Simulation summary

1. In7AlAs8 (F-43m): r2SCAN+SOC (remark: The undoped crystal's own electrons and holes change the coefficient by 10 μV/K or more up to 10¹⁸ per cm³ at 600 K and up to 10¹⁹ at 900 K, and the second set's often at heavier doping and lower temperature too. Those values, of which some even have their sign reversed, hang on the gap, and on giving electrons and holes the same relaxation time. r2SCAN usually makes a gap too narrow. HSE06 gives these bands a gap of 0.63 eV) intrinsic S at room temperature (DOS scattering model) -480 uV/K, intrinsic S at T = 600 K (DOS scattering model) -214 uV/K, intrinsic S at T = 900 K (DOS scattering model) -136 uV/K
2. Sr$_{2}$BN$_{2}$Cl (Pnma), temperature: 600 K: r2SCAN phonon frequency at which cumulative κ$_{lat}$ reaches 50% of the total 52 cm-1, phonon frequency at which cumulative κ$_{lat}$ reaches 90% of the total 135 cm-1
3. ScRhSb (F-43m): PBEsol+SOC phonon energy ħω below which 50% of the resistivity ρ(77 K) arises 16 meV
4. Ba3SrTa2O9 (P-3m1), electrons: HSE06+SOC (PF/τ)_max (300 K, abs(S) ≥ 100 μV/K) 20 ×10¹⁰ W/(m K² s)